Calculated properties

compound; space group; functional; net spin moment [Bohr magnetons per atom]
SbBrCl2F6; P-1; r²SCAN+D4; 0.00
LiBiO2; P4mm; optB86b-vdW; 0.00
SrPbLuTaO6; R3; DFT-r2SCAN; 0.00
TiTa2O6; C2/m; r²SCAN+U; 0.00
Rb3InV2O8; P-3m1; DFT-r2SCAN; 0.00
Si(CN2)2; P-4n2; DFT-r2SCAN; 0.00
PbF2; Cmcm; DFT-PBE; 0.00
chalcopyrite AgGaS2; -; DFT-r2SCAN; 0.00
KCaSb; P4/nmm; DFT-PBE; 0.00
triclinic CuWO4; -; DFT-PBEsol; 0.00
RbLiBeF4; I-4; DFT-r2SCAN; 0.00
W3MnB4; Amm2; DFT-r2SCAN; 0.30
La2CuZn5; Amm2; DFT-PBE; 0.00
Cu3MnO4; P42/mmc; r²SCAN+U; 0.00
B5CN; C2; DFT-PBE; 0.00
Na3Y2GaO6; C2/m; DFT-r2SCAN; 0.00
L12 ZrRh3; Pm-3m; DFT-r2SCAN; 0.00
KRe3O2N4; Amm2; DFT-r2SCAN; 0.00
KAu3Sn2; C2/m; DFT-r2SCAN; 0.00
CsSrInTe3; Cmcm; DFT-PBE; 0.00
NbMo2O6; Pc; r²SCAN+U; 0.00
CsAuCd2P2; C2/m; r²SCAN+rVV10; 0.00
K2La2Ti3O10; I4/mmm; DFT-PBE; 0.00
Ta12Os4PdSe2; I4/mmm; r²SCAN+rVV10; 0.00